Calculated properties

In3BN4 (Pm) by GGA-PBE (remark: doubtful: it includes the strain energy of another functional's geometry) → formation energy 0.19 eV per atom
Si3N4 (P63/m), at 15 GPa, started as P63 by r²SCAN → enthalpy relative to the P63/m structure -0.040 meV/atom
rhombohedral Zr$_{4}$WC$_{5}$ (R$\bar{3}$m, rhombohedral) by LDA → density of states within about 0.2 eV of the Fermi level 0.245 states/eV per atom
orthorhombic TaNbW$_{2}$Se$_{8}$ (Pmm2, orthorhombic), -2.4% (010) biaxial strain by PBE+D3(BJ) → density of states within about 0.4 eV of the Fermi level 0.403 states/eV per atom, energy relative to the unstrained cell 17.16 meV/atom, mean in-plane stress, positive in tension -5.609 GPa
monoclinic Si$_{8}$C$_{5}$Ge$_{3}$ (Pm, monoclinic) by SevenNet-l3i5 (machine-learned potential) → formation energy 0.25 eV per atom
rhombohedral AuGaNI (R3m, rhombohedral) by PET-OMAD-S (machine-learned potential) → volume 20.6 Å³ per atom
orthorhombic WTi$_{2}$VO$_{8}$ (C222, orthorhombic), [010] axis strained uniaxially by +3.6% by SCAN → magnetic moment 0.24 μB per atom
monoclinic AlIn$_{2}$Ga$_{3}$N$_{6}$ (Cm, monoclinic), +1.5% strain along the [100] axis, no transverse cell relaxation by WC → hole mass (harmonic mean over directions) 0.314 m_e